Computed values

With PET-MAD-S 1.6 (machine-learned potential), we obtain for CsCl-type RuSi (Pm-3m) (-3% uniaxial strain along [110], other dimensions held) an energy difference ΔE with respect to the unstrained lattice of 14.75 meV/atom and a σ_uniaxial (tensile > 0) of -13.29 GPa. Calculations on 10H-ZnS (+4.5% uniaxial strain parallel to [0001]) with DFT (LDA) yield an energy difference ΔE with respect to the unstrained lattice of 14.70 meV/atom and a σ_uniaxial (tensile > 0) of 5.608 GPa. With DFT (LDA), we obtain for SiGe (Pmma) (+3% biaxial strain in the (010) plane, other dimensions held) an energy difference ΔE with respect to the unstrained lattice of 23.47 meV/atom and an avg. in-plane stress (+ = tension) of 5.644 GPa. With PBE+D3(BJ), we obtain for niobium tungsten molybdenum selenide (Nb₂WMoSe₈) (Pmm2, No. 25) (ε = -2.25% along [001], all other strain components zero) an energy difference ΔE with respect to the unstrained lattice of 5.792 meV/atom and a σ_uniaxial (tensile > 0) of -4.028 GPa. With EAM (force field), we obtain for gamma-TiCu (P4/nmm) (+0.8% uniaxial strain along [100]) an energy difference ΔE with respect to the unstrained lattice of 0.017 meV/atom and a σ_uniaxial (tensile > 0) of 0.119 GPa. With PET-OMat-S (machine-learned potential), we obtain for rock-salt InN (Fm3̄m, No. 225) (+2.25% shear, axes [110] and [001]) an energy difference ΔE with respect to the unstrained lattice of 2.492 meV/atom and a shear stress component of 2.671 GPa. With DFT-PBE, we obtain for Sn₃Ge₃Si₄ (Imm2, No. 44) (+1.2% isotropic strain within the (100) plane) an energy difference ΔE with respect to the unstrained lattice of 2.788 meV/atom and an avg. in-plane stress (+ = tension) of 1.456 GPa. Calculations on barium titanium tin oxide (Ba₂TiSnO₆) (Amm2, No. 38) (+0.8% uniaxial strain parallel to [100]) with PET-OMat-S (machine-learned potential) yield an energy difference ΔE with respect to the unstrained lattice of 0.537 meV/atom and a σ_uniaxial (tensile > 0) of 1.504 GPa. With PET-OMAD-S (machine-learned potential), we obtain for hafnium zirconium niobium oxide (HfZr₂NbO₈) (P4̄m2, No. 115) (+1.5% isotropic strain within the (001) plane) an energy difference ΔE with respect to the unstrained lattice of 8.736 meV/atom and an avg. in-plane stress (+ = tension) of 8.352 GPa. Calculations on tungsten molybdenum sulfide (WMoS₄) (Cm, No. 8) (ε_biax = -3.6% in the (100) plane, all other strains zero) with PET-OMAD-S+D3(BJ) (machine-learned potential) yield an energy difference ΔE with respect to the unstrained lattice of 47.53 meV/atom and an avg. in-plane stress (+ = tension) of -13.94 GPa. With DFT-PBEsol, we obtain for rubidium palladium selenide (Rb₂Pd₃Se₄) (Fddd, No. 70) (+0.75% isotropic strain within the (001) plane) an energy difference ΔE with respect to the unstrained lattice of 0.534 meV/atom and an avg. in-plane stress (+ = tension) of 0.450 GPa. With GFN1-xTB (tight binding), we obtain for Ge₃Si (P3m1, No. 156) (ε_biax = -2.25% in the (0001) plane, all other strains zero) an energy difference ΔE with respect to the unstrained lattice of 14.74 meV/atom and an avg. in-plane stress (+ = tension) of -4.649 GPa. Calculations on manganese iron tin nitride (Mn₃Fe₃Sn₂N₂) (P4̄m2, No. 115) (ε_biax = +1.6% in the (100) plane, all other strains zero) with PET-OMat-S (machine-learned potential) yield an energy difference ΔE with respect to the unstrained lattice of 4.749 meV/atom and an avg. in-plane stress (+ = tension) of 4.034 GPa. Calculations on lanthanum lead tantalum oxide (LaPb₂TaO₆) (C2/m, No. 12) (ε_biax = +2.4% in the (001) plane, all other strains zero) with MACE-MPA-0 (machine-learned potential) yield an energy difference ΔE with respect to the unstrained lattice of 14.03 meV/atom and an avg. in-plane stress (+ = tension) of 5.594 GPa. With DFT-PBEsol, we obtain for tetragonal SrTiO3 (I4/mcm) (+3% uniaxial strain along [001], other dimensions held) an energy difference ΔE with respect to the unstrained lattice of 9.819 meV/atom and a σ_uniaxial (tensile > 0) of 8.856 GPa. Calculations on Hf₄SSe₇ (Cm, No. 8) (+2.4% isotropic strain within the (100) plane) with MACE-MPA-0+D3(BJ) (machine-learned potential) yield an energy difference ΔE with respect to the unstrained lattice of 10.56 meV/atom and an avg. in-plane stress (+ = tension) of 2.867 GPa. With PET-OMat-S (machine-learned potential), we obtain for indium gallium phosphide (InGaP₂) (Cm, No. 8) (+0.5% isotropic strain within the (001) plane) an energy difference ΔE with respect to the unstrained lattice of 0.454 meV/atom and an avg. in-plane stress (+ = tension) of 0.605 GPa. With MACE-MPA-0 (machine-learned potential), we obtain for rock-salt NiO (-1% isotropic strain within the (001) plane) (remark: not the ground state) an energy difference ΔE with respect to the unstrained lattice of 2.385 meV/atom and an avg. in-plane stress (+ = tension) of -4.027 GPa. With DFT-PBEsol, we obtain for Ga₄PBi₂Sb (I4̄2m, No. 121) (+4.5% uniaxial strain parallel to [001]) an energy difference ΔE with respect to the unstrained lattice of 9.241 meV/atom and a σ_uniaxial (tensile > 0) of 2.506 GPa. With SevenNet-l3i5 (machine-learned potential), we obtain for gallium aluminum nitride (GaAl₅N₆) (P31m, No. 157) (+1% isotropic strain within the (112̄0) plane) an energy difference ΔE with respect to the unstrained lattice of 2.526 meV/atom and an avg. in-plane stress (+ = tension) of 3.714 GPa. Calculations on La3FeAl2O9 (P4/mmm) (+3% uniaxial strain along [001]) with CHGNet 0.3.0 (machine-learned potential) yield an energy difference ΔE with respect to the unstrained lattice of 6.257 meV/atom and a σ_uniaxial (tensile > 0) of 5.637 GPa. Calculations on strontium hafnium titanium oxide (Sr₂HfTiO₆) (Pmm2, No. 25) (+2.4% isotropic strain within the (001) plane) with DFT-PBEsol yield an energy difference ΔE with respect to the unstrained lattice of 15.51 meV/atom and an avg. in-plane stress (+ = tension) of 8.036 GPa. Calculations on Ga₅AsSb₄ (I4̄m2, No. 119) (+1% isotropic strain within the (110) plane) with MACE-MPA-0 (machine-learned potential) yield an energy difference ΔE with respect to the unstrained lattice of 1.167 meV/atom and an avg. in-plane stress (+ = tension) of 0.651 GPa. With MACE-MPA-0 (machine-learned potential), we obtain for In₂Al₃As₄Sb (R3m, No. 160) (ε = +1.6% along [112̄0], all other strain components zero) an energy difference ΔE with respect to the unstrained lattice of 2.013 meV/atom and a σ_uniaxial (tensile > 0) of 1.477 GPa. Calculations on Si₇Ge (P4̄3m, No. 215) (-2.4% isotropic strain within the (001) plane) with Tersoff (force field) yield an energy difference ΔE with respect to the unstrained lattice of 10.80 meV/atom and an avg. in-plane stress (+ = tension) of -3.573 GPa. With SevenNet-0 (machine-learned potential), we obtain for Ta₄NbWCN₅ (Pm, No. 6) (ε = +2.25% along [010], all other strain components zero) an energy difference ΔE with respect to the unstrained lattice of 8.461 meV/atom and a σ_uniaxial (tensile > 0) of 10.20 GPa. Calculations on gallium aluminum nitride (GaAlN₂) (P3m1, No. 156) (-2% isotropic strain within the (0001) plane) with PET-MAD-S 1.6 (machine-learned potential) yield an energy difference ΔE with respect to the unstrained lattice of 12.48 meV/atom and an avg. in-plane stress (+ = tension) of -9.491 GPa. Calculations on Ag (R3̄m, No. 166) (ε = +3% along [11̄00], all other strain components zero) with DFT (LDA) (remark: doubtful) yield an energy difference ΔE with respect to the unstrained lattice of 8.522 meV/atom. With rev-vdW-DF2, we obtain for MoSeTe (P6̄m2, No. 187) (-3% isotropic strain within the (0001) plane) (remark: doubtful) an energy difference ΔE with respect to the unstrained lattice of 25.37 meV/atom. With GFN1-xTB (tight binding), we obtain for rock-salt TiN (Fm3̄m, No. 225) (-2% uniaxial strain parallel to [001]) an energy difference ΔE with respect to the unstrained lattice of 3.171 meV/atom and a σ_uniaxial (tensile > 0) of -5.786 GPa. With DFT-PBEsol, we obtain for Ga3AlAs3Sb (Cm) (+1.6% uniaxial strain along [001]) an energy difference ΔE with respect to the unstrained lattice of 1.858 meV/atom and a σ_uniaxial (tensile > 0) of 1.603 GPa. With MACE-MPA-0 (machine-learned potential), we obtain for GaAlAsSb (Pmm2, No. 25) (+1% uniaxial strain parallel to [100]) an energy difference ΔE with respect to the unstrained lattice of 0.659 meV/atom and a σ_uniaxial (tensile > 0) of 0.787 GPa.